| compound | space group | functional | V/N [Å3/atom] |
|---|---|---|---|
| AlAu$_2$Ti$_2$Tl | #115 | PET-OMat-S (machine-learned potential) | 20.4 |